Computed values

r2SCAN+rVV10 predicts that the etch step (*Si)2SiF2 + HF(g) → (*Si)SiF3 + *SiH (HF breaking the Si-Si back bond; once the site has reacted with 1 HF) on Si(111), with one H on each top Si atom (1.15 nm² cell) (remark: not checked against measurements) has an adsorption energy before reaction (negative if bound) of -0.28 eV and a reaction energy (from the separated reactants to the product) of -1.24 eV. ωB97M-V//r2SCAN+rVV10 with a CCSD(T) cluster correction predicts that the etch step (*O)3Si(OH) + HF(g) → (*O)3SiF + H2O(g) (HF replacing OH) on α-cristobalite SiO2(101) with 4.9 single silanols per nm² (1.63 nm² cell) (remark: not checked against measurements) has an adsorption energy before reaction (negative if bound) of -0.58 eV, a reaction energy (from the separated reactants to the separated products) of -0.23 eV, a reaction energy (from the separated reactants to the adsorbed products, before desorption) of -0.59 eV and a desorption energy of the gaseous product of 0.36 eV.